We ran r²SCAN on the Ti-P pair (Ti$_\text{Si}$–P$_\text{C}$) in 4H-SiC (4H polytype, charge +1, on the C site with 4 Si at 1.89 Å and the Si site with 4 C at 1.88 to 1.89 Å) (remark: such values missed their lab check) and found that its Si 2p XPS binding energy shift from the pristine host (initial-state approximation, one atom 4.5 Å away from the defect center) is 0.46 eV and its Si 2p XPS binding energy shift from the pristine host (initial-state approximation, one atom 5.5 Å away from the defect center) is 0.68 eV.
We ran r²SCAN on a vacancy of O next to a vacancy of O in HfSiO4 (I41/amd) (charge +2) (remark: such values missed their lab check; the frozen core may make Si's shifts 10 to 20% too large) and found that its Si 2p XPS binding energy shift from the pristine host (initial-state approximation, one atom 1.1 Å away from the defect center) is 0.81 eV.